| formula | symmetry | case | functional | remark | result |
|---|---|---|---|---|---|
| orthorhombic Sc3Cu4Ge4 | No. 71 | r2SCAN-relaxed structure, a < b < c | r²SCAN + Boltzmann transport with a constant mean free path | this method missed its lab check; so anisotropic that a polycrystal's value can lie far from the mean | apparent charge-carrier density from the modulus of the mean Hall constant at 295 K 0.755 ×10²² cm⁻³; μH/λ at 295 K (mean free path λ in nm) 2.79 cm²/Vs |
| the reaction Al(C2H5)2(acac)* → Al(C2H5)(acac)* + C2H5* on Al/Ni-terminated NiAl(110) | - | acac: acetylacetonate | r²SCAN+rVV10//rev-vdW-DF2 | the same calculation in rev-vdW-DF2 missed its lab check | transition-state energy relative to the adsorbed reactant 0.73 eV; transition-state energy relative to the gas-phase reactant -0.60 eV |
| chlorinated m-HfO2(-111), Cl areal density 9.2 × 10¹⁴ cm⁻² | - | reaction Hf* + 4 Cl* + en(g) → Hf vacancy + HfCl4(en)(g) (en = ethylenediamine) at a top Hf atom (originally bonded to 4 O and 3 Cl), lateral cell area of 1.31 nm² | ωB97M-V//r²SCAN+rVV10 | not checked against measurements; includes the strain of a crowded layer; may include a rearrangement of the surface | net reaction energy per atom removed -0.42 eV |
| amorphous oxide with a metal composition of In:Ga:Zn = 1:2:1 | - | O atom (bonded to 4 Zn; to 3 Zn without the defect; 2.32 Å from the defect) at an O vacancy holding two H (charge 0; as two H on metals; the missing O was bonded to 1 In, 2 Ga and 1 Zn; nearest metals Zn at 1.9 Å, Ga at 2.0 Å, In at 2.2 Å, Ga at 3.0 Å and Ga at 3.2 Å) | LAK on r²SCAN geometries | such values missed their lab check; a learned potential made the glass; includes a lasting rearrangement of the glass | ¹⁷O QCC (C_Q) 1.97 MHz |
| Si–Ge bond cleavage in SiH(GeH3)2-GeH3 (a cluster model of SiGe) by OH⁻ in aqueous solution | - | explicit solvation by 3 further H2O, 1 mol dm⁻³ etchant, by an associative mechanism | PBE0-D3(BJ)/SMD//B3LYP-D4 | this method missed its lab check; no saddle was found, so a constrained structure stands in for it | relative free energy of TS2 at 25 °C (Si-Ge cleavage, separated reactants taken as zero) 56.6 kJ mol⁻¹ |
| gaseous Se(NH2)⁻ | - | singlet, anion of: amidoselenium | ωB97X-D3(BJ) | - | harmonic frequency 1 of 6 (lowest to highest) 576 1/cm; harmonic frequency 2 of 6 (lowest to highest) 886 1/cm; harmonic frequency 3 of 6 (lowest to highest) 997 1/cm; harmonic frequency 4 of 6 (lowest to highest) 1590 1/cm; harmonic frequency 5 of 6 (lowest to highest) 3491 1/cm; harmonic frequency 6 of 6 (lowest to highest) 3572 1/cm |
| adsorbate-free W(110) | - | reaction HfCl4 → HfCl3* + Cl* (dissociative adsorption), 1.13 nm² slab cell | r²SCAN+rVV10 | this method missed its lab check on barriers; a lower path may exist | Ea (relative to the adsorbed state) 0.08 eV; TS energy vs. separated reactants -3.02 eV; reverse barrier height Eb,rev 0.01 eV; overall activation energy, largest rise from any state to a later one 0.08 eV |
| clean molybdenum (110) surface | - | reaction TaCl5 → TaCl4* + Cl* at a full inhibitor layer of aniline (bound by aniline → C6H6N* + ½ H2; 2.6 per nm²), less one molecule per cell,, 1.54 nm² supercell, gas pressure 10 Pa | transition-state theory on rev-vdW-DF2//r²SCAN+rVV10 | not checked against measurements; the product can fall back, so it assumes a further step that takes 1 s; with estimated vibrations | log10 of net reaction events per site per second at 250 °C, disregarding competing reactions -4.6; log10 of net reaction events per site per second at 400 °C, disregarding competing reactions -3.6; log10 of net reaction events per site per second at 550 °C, disregarding competing reactions -2.9 |
| tetragonal (P42/nmc) ZrO2 with Se on 1.56% of the anion sites | - | supercell of Zr32O63Se, σij = 0 for all components | DFT-r2SCAN | not checked against measurements; the tetragonal cell is distorted, and is tetragonal only on average; the cell is held, and may deform if free | ε∞ (mean) 5.13 |
| amorphous InGaZnO4 of low density (5.24 g/cm³) | - | Zn atom (neighbours O at 1.90 and 2.03 Å; H at 1.57 and 1.91 Å; nearest metal Ga at 3.01 Å; 1.57 Å from the defect) at an O vacancy holding two H (charge 0; as two H on metals; the missing O was bonded to 1 In, 1 Ga and 1 Zn; nearest metals Ga at 1.7 Å, Zn at 1.8 Å, In at 2.7 Å, Zn at 2.8 Å and In at 3.5 Å) | HSE06 ΔSCF on r²SCAN geometries | not checked against measurements; a learned potential made the glass | core-electron binding energy shift ΔCEBE of Zn 2p from the Zn mean in the defect-free film 0.09 eV |
| Si0.5Ge0.5(100) with 13.1 O atoms per nm² adsorbed onto its 2×1 phase of doubly Cl-occupied dimers (one Cl on each atom) | - | reaction O(g) → O(surface), lateral cell area of 1.23 nm² | r²SCAN+rVV10 | this method missed its lab check on metals; a rebuilt layer, which a real surface needn't reach; one random arrangement of the alloy | integral reaction energy at this coverage, averaged from zero coverage -6.70 eV |
| TiN(111)/orthorhombic Hf0.5Zr0.5O2/TiN(111) stack | - | O atom (bonded to 3 Ti at 1.99 to 2.13 Å and 1 Zr at 2.03 Å; 1.1 Å outside the electrode's outer plane that the polarization points towards) in a stack | LAK ΔSCF on r²SCAN geometries | atoms' shifts narrowly missed their lab check; one small model of the interface; the stack's own moments are left out; the oxide's binding energies are probably too high | O 1s binding energy relative to the Fermi level, calibrated to one measured line 531.01 eV |
| a-Si3N4 with 4.3 NH2/nm² and 4.3 NH/nm² | - | reaction N-H* + Ru(dmbd)(CO)3 → N-Ru(CO)3(dmbd·H)* (Ru(dmbd)(CO)3 = tricarbonyl(2,3-dimethylbutadiene)ruthenium), lateral cell area: 1.16 nm² | rev-vdW-DF2//r²SCAN+rVV10 | not checked against measurements; its edge-sharing tetrahedra may be unusually reactive; one patch of a glass that a learned potential made; the slab has a lower form | reaction energy to the adsorbed products, relative to the separated reactants 0.65 eV |
| amorphous SiO2 with 4.1 OH per nm² | - | reaction O-H* + Ta(NMe2)5 → O-Ta(NMe2)4* + HNMe2 (Ta(NMe2)5 = pentakis(dimethylamido)tantalum) at a full inhibitor layer of acetic acid (bound by AcOH + OH* → C2H3O2* + H2O; 3.4 per nm²), 1.45 nm² cell, gas at 10 Pa | transition-state theory on optB88-vdW//r²SCAN+rVV10 | not checked against measurements; one patch of a glass that a learned potential made; the slab has a lower form; with estimated vibrations | Arrhenius Ea of the reaction from the adsorbed state at 250 °C 1.45 eV; base-10 logarithm of the unimolecular rate constant from the adsorbed state in s⁻¹ at 250 °C -0.9; decadic logarithm of the reaction probability per incident molecule at 250 °C -14.5 |
| Ga-Zn-O in the amorphous phase (Ga:Zn at. ratio 5:1) | - | O atom (bonded to 3 Ga and 1 Zn; 3.56 Å from the defect) at interstitial H (charge +1; as a hydroxyl; nearest metals Ga at 2.4 Å, Zn at 2.4 Å, Ga at 2.6 Å, Ga at 3.1 Å and Ga at 3.2 Å) | HSE06 on r²SCAN geometries | such values missed their lab check; a learned potential made the glass | ¹⁷O QCC (C_Q) 3.88 MHz |
| SiHN(CH3)2(ads) on the mixed Ni–Si termination of NiSi(010) (unit cell edges b < a < c) | - | - | rev-vdW-DF2 | - | net atoms-in-molecules (AIM) charge of the adsorbate -0.16 e; ΔΦ (after minus before adsorption) at one adsorbate per 1.16 nm² -0.80 eV; highest harmonic vibrational frequency of the adsorbate 3019 1/cm |